Simulation summary

r²SCAN+rVV10 on rev-vdW-DF2 geometries predicts that an ordered monolayer of the phosphonic acid C12H27O3P (R-PO(OH)2 → RPO3H* + ½ H2, R = dodecyl) on pristine TiC(100) (packing density 4.29 molecules/nm², 2 per supercell) (remark: not checked against measurements) has a ΔE_rxn per molecule (vs uncoated surface + gas, negative if favourable) of -2.85 eV and a φ (uncoated substrate) of 4.55 eV.
optB88-vdW on rev-vdW-DF2 geometries predicts that an ordered monolayer of the carboxylic acid C3H6O2 (R-COOH → RCOO* + H*, R = ethyl, H* on a surface anion) on clean rutile SnO2(110) slab (packing density 2.33 molecules/nm², 1 per supercell) (remark: not checked against measurements; sensitive to the slab's thickness) has a ΔE_rxn per molecule (vs uncoated surface + gas, negative if favourable) of -2.76 eV.
optB88-vdW on rev-vdW-DF2 geometries gives an ordered monolayer of the amine C6H7N (R-NH2 → RNH2*, R = phenyl) on pristine (111) facet of Ni (packing density 4.81 molecules/nm², 2 per supercell) (remark: not checked against measurements) a ΔE_rxn per molecule (vs uncoated surface + gas, negative if favourable) of -1.01 eV.
r²SCAN+rVV10 on rev-vdW-DF2 geometries predicts that an ordered monolayer of the phosphonic acid C4H11O3P (R-PO(OH)2 → RPO3H* + H*, R = butyl, H* on a surface anion) on clean (001) surface of monoclinic ZrO2 (packing density 2.48 molecules/nm², 2 per supercell) (remark: not checked against measurements; the surface may rebuild to a lower form; protons moved, so the layer isn't quite the equation's product; includes a rearrangement of the surface) has a ΔE_rxn per molecule (vs uncoated surface + gas, negative if favourable) of -4.29 eV.
r²SCAN+rVV10 on rev-vdW-DF2 geometries gives an ordered monolayer of the phosphonic acid C11H25O4P (R-PO(OH)2 → RPO3H* + ½ H2, R = 11-hydroxyundecyl) on pristine (111) facet of Ir (packing density 3.93 molecules/nm², 1 per supercell) (remark: not checked against measurements; a thicker slab probably binds a little more strongly) a ΔE_rxn per molecule (vs uncoated surface + gas, negative if favourable) of -2.48 eV.
rev-vdW-DF2 predicts that an ordered monolayer of the thiol C7H8S (R-SH → RS* + ½ H2, R = benzyl) on pristine RuAl(110) (packing density 3.99 molecules/nm², 2 per supercell) (remark: not checked against measurements; r2SCAN+rVV10's magnetism here may be an artefact) has a ΔE_rxn per molecule (vs uncoated surface + gas, negative if favourable) of -2.55 eV, a ΔE_rxn per unit area (vs uncoated surface + gas, negative if exothermic) of -10.2 eV/nm² and a φ (uncoated substrate) of 4.95 eV.
BEEF-vdW on rev-vdW-DF2 geometries predicts that an ordered monolayer of the thiol C11H22S (R-SH → RS* + H*, R = undec-10-enyl, H* on a surface anion) on pristine GaN(10-10) (packing density 3.04 molecules/nm², 1 per supercell) (remark: not checked against measurements) has a ΔE_rxn per molecule (vs uncoated surface + gas, negative if favourable) of -3.10 eV.
rev-vdW-DF2 predicts that an ordered monolayer of the phosphonic acid C12H24F3O3P (R-PO(OH)2 → RPO3H* + ½ H2, R = 12,12,12-trifluorododecyl) on pristine (111) facet of Pt (packing density 4.28 molecules/nm², 2 per supercell) (remark: not checked against measurements) has a ΔE_rxn per molecule (vs uncoated surface + gas, negative if favourable) of -1.76 eV, a ΔE_rxn per unit area (vs uncoated surface + gas, negative if exothermic) of -7.6 eV/nm² and a φ (uncoated substrate) of 5.99 eV.
optB88-vdW on rev-vdW-DF2 geometries gives an ordered monolayer of the phosphonic acid C12H27O3P (R-PO(OH)2 → RPO3H* + ½ H2, R = dodecyl) on pristine (0001) facet of Re (packing density 3.81 molecules/nm², 1 per supercell) (remark: not checked against measurements) a ΔE_rxn per molecule (vs uncoated surface + gas, negative if favourable) of -3.62 eV.
optB88-vdW on rev-vdW-DF2 geometries gives an ordered monolayer of the aminosilane C15H36N2Si (O-H* + R-SiMe2(NMe2) → O-SiMe2R* + HNMe2, R = 11-aminoundecyl) on α-quartz SiO2(0001) with 9.7 geminal silanols per nm² (2.44 molecules per nm², 2 per cell) (remark: not checked against measurements) a ΔE_rxn per molecule (vs uncoated surface + gas, negative if favourable) of -1.69 eV.
optB88-vdW on rev-vdW-DF2 geometries predicts that an ordered monolayer of the thiol C6H5F9S (R-SH → RS* + H*, R = 1H,1H,2H,2H-perfluorohexyl, H* on a surface anion) on clean anatase TiO2(101) surface (packing density 3.45 molecules/nm², 2 per supercell) (remark: not checked against measurements; protons moved, so the layer isn't quite the equation's product) has a ΔE_rxn per molecule (vs uncoated surface + gas, negative if favourable) of -1.57 eV.
rev-vdW-DF2 predicts that an ordered monolayer of the thiol C6HF5S (R-SH → RS* + H*, R = pentafluorophenyl, H* on a surface anion) on bare ZnO(10-10) in the wurtzite structure (packing density 2.39 molecules/nm², 2 per supercell) (remark: not checked against measurements) has a ΔE_rxn per molecule (vs uncoated surface + gas, negative if favourable) of -2.24 eV and a ΔE_rxn per unit area (vs uncoated surface + gas, negative if exothermic) of -5.3 eV/nm².
rev-vdW-DF2 predicts that an ordered monolayer of the phosphonic acid C6H2F5O3P (R-PO(OH)2 → RPO3H* + ½ H2, R = pentafluorophenyl) on bare Au(111) (3.92 molecules per nm², 2 per cell) (remark: not checked against measurements; without the herringbone reconstruction) has a ΔE_rxn per molecule (vs uncoated surface + gas, negative if favourable) of -0.79 eV, a ΔE_rxn per unit area (vs uncoated surface + gas, negative if exothermic) of -3.1 eV/nm² and a φ (uncoated substrate) of 5.49 eV.
BEEF-vdW on rev-vdW-DF2 geometries gives an ordered monolayer of the thiol C11H25NS (R-SH → RS* + ½ H2, R = 11-aminoundecyl) on pristine TiN(100) (packing density 3.2 molecules/nm², 2 per supercell) (remark: not checked against measurements) a ΔE_rxn per molecule (vs uncoated surface + gas, negative if favourable) of -1.64 eV and a φ (uncoated substrate) of 3.14 eV.
r²SCAN+rVV10 on rev-vdW-DF2 geometries gives an ordered monolayer of the amine C12H27N (R-NH2 → RNH2*, R = dodecyl) on bare Al(111) (3.63 molecules per nm², 1 per cell) (remark: not checked against measurements; a thicker slab binds a little more weakly) a ΔE_rxn per molecule (vs uncoated surface + gas, negative if favourable) of -1.66 eV.
optB88-vdW on rev-vdW-DF2 geometries gives an ordered monolayer of the carboxylic acid C12H25NO2 (R-COOH → RCOO* + H*, R = 11-aminoundecyl, H* on a surface anion) on clean (001) surface of monoclinic HfO2 (packing density 2.53 molecules/nm², 2 per supercell) (remark: not checked against measurements; the surface may rebuild to a lower form; includes a rearrangement of the surface) a ΔE_rxn per molecule (vs uncoated surface + gas, negative if favourable) of -3.87 eV.